r2SCAN on r2SCAN+rVV10 geometries run on clean TiN(100), surface Ti atom (bonded to 5 N, and to O of the adsorbate; 0.1 Å below the adsorbate-free surface's top heavy atom) beside intact adsorbed BuOH, surface coverage 0.86 nm⁻² finished: Bader charge of Ti (ground state) = 1.87 e, Bader charge of Ti (with the core hole, counting its charge) = 1.49 e
r2SCAN run on non-crystalline Ga-Zn oxide of metal composition Ga:Zn = 2:1, O atom (neighbours Ga at 1.84 Å (which has 3 O), Ga at 1.93 Å (5 O), Zn at 2.09 Å (4 O); 3.57 Å from the defect) at an O vacancy (charge +1; the missing O was bonded to 2 Ga and 2 Zn; nearest metals Ga at 2.2 Å, Ga at 2.3 Å, Zn at 2.4 Å, Zn at 2.6 Å and Ga at 3.5 Å) (remark: a learned potential made the glass; this form is never the stable one in HSE06) finished: net s spin on the atom (in its PAW sphere) = 0.006 electrons, net p spin on the atom (in its PAW sphere) = 0.102 electrons
rev-vdW-DF2 run on the reaction Ti(C2H5)Cl3* → Ti(C2H4)Cl3* + H* on Al-terminated Al3Ti(110) (remark: this method puts whole depositions too far uphill) finished: reaction energy (each species adsorbed separately) = 0.37 eV
PBE0-D3(BJ)//ωB97X-D3(BJ) run on Cl⁻ formation from gaseous MoCl4I by electron-induced ion-pair dissociation, leaving MoCl3I⁺ (remark: not checked against measurements) finished: thermochemical threshold energy at 0 K = 6.89 eV
PBEsol ΔSCF on r2SCAN+rVV10 geometries run on clean MgO(100), C atom (bonded to 2 H, N and C; one of 4 alike) of intact adsorbed Zr(NEtMe)4, surface coverage 0.71 nm⁻² (remark: its lab check passed, but had no case like this) finished: core-level C 1s binding energy (from the vacuum level of the adsorbate-free surface, calibrated to one measured line) = 290.11 eV
r2SCAN with semicore states run on InGaZnO4 (amorphous, quench rate = 3 K/ps), In atom (bonded to 5 O at 2.07 to 2.27 Å), pristine, quenched model 1 (remark: such values missed their lab check, which had only other elements; a learned potential made the glass) finished: quadrupole coupling C_Q of ¹¹⁵In = 114 MHz
PBEsol run on zb-Al0.83Sc0.17N:Y with Y on 12.5% of cation sites, cell and ions relaxed to zero stress, single Al34Sc8Y6N48 SQS cell (remark: not checked against measurements) finished: lattice constant a = 4.559 Å
PBEsol ΔSCF on HSE06 geometries run on Al2O3/Al0.25Ga0.75N(0001) interface, N atom (bonded to 1 Al at 1.91 Å and 3 Ga at 1.95 to 2.11 Å; 3.1 Å from the defect's centre; 6.2 Å into the Al0.25Ga0.75N from the interface at the N face (000-1) of Al0.25Ga0.75N) at an N vacancy (charge -1; 6.1 Å into the Al0.25Ga0.75N from the interface at the N face (000-1) of Al0.25Ga0.75N) in a stack (remark: atoms' shifts narrowly missed their lab check; one small model of the interface; the glass has partly ordered) finished: core-level N 1s binding-energy shift (relative to the same atom without the defect) = -0.43 eV, initial-state part of the N 1s shift (relative to the same atom without the defect) = -0.24 eV, final-state (screening) part of the N 1s shift (relative to the same atom without the defect) = -0.19 eV
r2SCAN-D4//ωB97X-D3(BJ) run on H⁻ formation from gaseous InHI by electron-induced ion-pair dissociation, leaving InI⁺ (remark: not checked against measurements) finished: thermochemical threshold energy at 0 K = 9.04 eV
r2SCAN+rVV10 run on ferroelectric Pca2_1 Hf0.5Zr0.5O2(001) film sandwiched between Ti-terminated TiN(111) electrodes under short-circuit conditions, 8 cation planes thick, ordered alloy, rock-salt TiN strained to fit the film, abrupt single-domain model, polarization counted from cubic fluorite, with 1/2 F added for each outermost cation at its top interface, polarized away from the top interface, planes counted from the interface that the polarization points away from (remark: not checked against measurements) finished: out-of-plane polar cation-anion offset in cation plane 2 = 0.27 Å, out-of-plane polar cation-anion offset in cation plane 3 = 0.28 Å, out-of-plane polar cation-anion offset in cation plane 4 = 0.28 Å, out-of-plane polar cation-anion offset in cation plane 5 = 0.28 Å, out-of-plane polar cation-anion offset in cation plane 6 = 0.27 Å, out-of-plane polar cation-anion offset in cation plane 7 = 0.19 Å
r2SCAN + defect scattering theory run on Pt2Al3 (space group P-3m1) (remark: not checked against measurements; this defect holds the excess only above a site fraction of about 4e-10 at 400 °C) finished: residual resistivity per at.% of excess Al (dilute limit, with Al on Pt's site as the compensating defect) = 9.25 μΩ cm
rev-vdW-DF2 run on Si(001)-2×1 surface without adsorbates, band of the antisymmetric Si-H stretch of SiH2 bonded to two Ge (one mode per cell) at the reacting site after the step SiH2(g) → SiH2* (at neighbouring atoms of two dimers in one row (bare Ge and bare Ge)), cell area 2.4 nm² (remark: not checked against measurements; the product may have lower forms) finished: infrared intensity (per cell, field normal to the surface) = 35 km/mol
scalar-relativistic PBE0 run on neutral Ne atom interacting with a neutral Nb atom in vacuum, ΔE = E_pair − ΣE_atom, lowest electronic state identified (remark: not checked against measurements) finished: interaction energy (1.1 Å apart) = 44.51 eV, interaction energy (1.2 Å apart) = 29.99 eV, interaction energy (1.3 Å apart) = 20.04 eV, interaction energy (1.4 Å apart) = 13.17 eV, interaction energy (1.5 Å apart) = 8.500 eV, interaction energy (1.6 Å apart) = 5.357 eV
r2SCAN+rVV10 run on bare Ru(0001) surface, reaction Ru(chd)(CO)3 → Ru(chd)(CO)3* (between the inhibitors; Ru(chd)(CO)3 = tricarbonyl(1,3-cyclohexadiene)ruthenium) at a full inhibitor layer of ethanol (bound by EtOH → C2H5O* + ½ H2; 5.7 per nm²), less one molecule per cell,, 1.57 nm² supercell (remark: not checked against measurements; other bonds change too) finished: reaction energy (from the separated reactants to the adsorbed products) = -2.92 eV
PBEsol on r2SCAN+rVV10 geometries run on rutile TiO2 with 1 Ti replaced by Al and 1 by V in a supercell of 16 formula units, stress-free Cm structure, most stable atomic arrangement found, ideal rutile cell setting (a ≤ b) (remark: this method missed its lab check) finished: optical permittivity along a = 7.04, optical permittivity along b = 7.04, optical permittivity along c = 8.26
HISS run on Si dangling bond (two Si and one O back bonds) near the interface of ZrO2 on Si(001) with a SiO2 interlayer, in the silicon layer, 0.5 Å away from interface 4 with SiO2, bottom (001) face (remark: one site in one model; the same calculation in HSE06 failed its lab check) finished: effective correlation energy U (charge 0) = 1.08 eV
r2SCAN + transition-state theory run on oxygen vacancy in amorphous Ga–Zn–O (Ga:Zn = 1:1), mean value over the sites (remark: a learned potential made the glass; not checked against measurements) finished: log10 of the lowest-barrier hop's rate per second (charge +2, the vacancy moves, at 100 °C) = 2.8, log10 of the lowest-barrier hop's rate per second (charge +2, the vacancy moves, at 250 °C) = 5.7, log10 of the lowest-barrier hop's rate per second (charge +2, the vacancy moves, at 400 °C) = 7.4
LDA run on strontium-doped ZrO2 in the polar Pca2_1 phase, Sr on 3.12% of cation sites with compensating V_O on 1.56% of O sites, (001) film, +1% biaxial strain, Zr31SrO63 SQS cell, single domain, axis 1 = long axis, axis 3 ∥ P (fluorite reference) (remark: not checked against measurements) finished: elastic constant C44 = 81 GPa, elastic constant C55 = 79 GPa, elastic constant C66 = 108 GPa
HISS run on interstitial H near the interface of SiO2 on Si(110), 0.0 Å into the Si from interface 2, bonded to 1 O at charge +1, bonded to 1 Si at charge -1 (remark: one site in one model; a charge may be bound only by the small cell; its depth differs with its charge; the same calculation in HSE06 missed its lab check) finished: effective correlation energy U (charge 0) = -0.48 eV
ωB97M-V//r2SCAN+rVV10 run on MoO2Cl2 adsorbed on the clean m-HfO2(001) surface, undissociated, 0.95 molecules/nm² (remark: not checked against measurements; partly dissociated, with a bond stretched by over 18%; the surface is metastable, as it has a lower form; at best metastable, as a reacted form is lower in r2SCAN+rVV10; a bond of the surface opens) finished: adsorption energy (negative if bound) = -3.91 eV
detailed balance with unit sticking on rev-vdW-DF2 run on CH3F on Mo(321) (remark: this method missed its lab check on binding energies) finished: log10 of the desorption rate constant in s⁻¹ (200 °C) = 10.1, log10 of the desorption rate constant in s⁻¹ (300 °C) = 10.8, log10 of the desorption rate constant in s⁻¹ (400 °C) = 11.2
ωB97M-V//ωB97X-D3(BJ) run on reactant complex of the gas-phase reaction Hf(N(CH3)2)4 + Si(NH2)4 → Hf(NHSi(NH2)3)(N(CH3)2)3 + HN(CH3)2, singlet; second reactant: a molecular model of an amino group; surface modeled: silicon nitride (remark: not checked against measurements) finished: enthalpy at 298 K relative to the separated reactants = -79.3 kJ/mol
transition-state theory on optB88-vdW//r2SCAN+rVV10 run on amorphous Si2N2O functionalized with NH2 at 1.7/nm², OH at 3.4/nm² and NH at 3.4/nm², methylsilane adsorbed, 1.18 nm² supercell (remark: not checked against measurements; one patch of a glass that a learned potential made; the slab has a lower form) finished: Arrhenius activation energy of molecular desorption (250 °C) = 0.37 eV, log10 of the rate constant of molecular desorption in s⁻¹ (150 °C) = 10.6, log10 of the rate constant of molecular desorption in s⁻¹ (250 °C) = 11.5, log10 of the rate constant of molecular desorption in s⁻¹ (350 °C) = 12.1, log10 of the rate constant of molecular desorption in s⁻¹ (450 °C) = 12.4
LAK on r2SCAN geometries run on In2O3:Sn (Ia-3, 6.25% of In sites, [Sn] = 1.9×10²¹ cm⁻³), charge-neutral periodic doping, site bonded to 6 oxygen atoms, cell fixed to the undoped r2SCAN lattice, dopant site symmetry -3, no spin-orbit interaction (remark: not checked against measurements; another form is close in energy, and other methods may prefer it) finished: Fermi level above the conduction band edge (undoped host with as many electrons in jellium) = 1.660 eV
rev-vdW-DF2 run on the reaction CH3C* → CH2C* + H* on Ir(211) (remark: this method missed its lab check) finished: activation barrier from the adsorbed reactant = 0.59 eV
rev-vdW-DF2 run on atomic H adsorbed on Si-terminated TiSi(210) (axes b < c < a) (remark: this method missed its lab check) finished: formation energy (against H2(g)) = -0.24 eV
PBEsol + dilute-defect thermodynamics run on NiAl (space group Pm-3m), Al-rich by 0.2 at.% (remark: the same calculation in r2SCAN missed its lab check on diffusion in compounds) finished: effective activation energy at 300 °C of diffusion by the Al vacancy, formation plus migration = 3.89 eV, effective activation energy at 300 °C of diffusion by the Ni vacancy, formation plus migration = 2.67 eV, effective activation energy at 300 °C of diffusion by the Al antisite-vacancy pair, formation plus migration = 3.00 eV, effective activation energy at 300 °C of diffusion by the Ni antisite-vacancy pair, formation plus migration = 5.86 eV, effective activation energy at 300 °C of diffusion by the Ni interstitial, formation plus migration = 4.76 eV
r2SCAN+rVV10 run on AlN(10-10)-supported Sb_4 cluster (bare support), most stable isomer not lying flat on the surface finished: shortest Sb-Sb distance within the cluster = 2.82 Å, shortest distance to a surface N atom = 2.11 Å, net Bader charge on the cluster = -0.19 e, net Hirshfeld spin moment on the cluster = 0.0 μB, adhesion energy against the free cluster frozen in this shape (positive if bound) = 3.79 eV
ωB97M-V//ωB97X-D3(BJ) run on gas-phase DEA channel SnF3(OH) + e⁻ → SnF3⁻ + OH (remark: not checked against measurements) finished: thermochemical threshold energy at 0 K = -0.54 eV
rev-vdW-DF2//r2SCAN+rVV10 run on a-Si3N4 slab carrying 4.3 F and 4.3 NH per nm² of surface, etch step (*N)3SiF + HCl(g) → (*N)2SiClF + *NH (HCl breaking the Si-N back bond), 1.16 nm² slab cell, reaction at the Si with starting bonds of 1.58 Å to F and 1.73, 1.77 and 1.80 Å to N, of which the 1.77 Å one is cleaved (remark: not checked against measurements; its edge-sharing tetrahedra may be unusually reactive; one patch of a glass that a learned potential made; one site of one small amorphous model; the surface is metastable, as it has a lower form) finished: reaction energy (from the separated reactants to the product) = 0.19 eV
RPBE//rev-vdW-DF2 run on Nb3Br8 (space group R-3m) (remark: not checked against measurements; open d shells are described poorly without a U) finished: formation energy (from solid Nb and Br₂ gas) = -0.88 eV/atom
r2SCAN+rVV10 run on a rearranged form of fluorinated β-Ga2O3(010), with terminal F and bridging F, after adsorbing 4.4 HF per nm², 1.37 nm² cell (remark: a rebuilt layer, which a real surface needn't reach) finished: mean Bader charge (added F bonded to 1 Ga and 1 H) = -0.75 e, mean F-Ga bond length (added F bonded to 1 Ga and 1 H) = 2.008 Å, mean F-H bond length (added F bonded to 1 Ga and 1 H) = 1.023 Å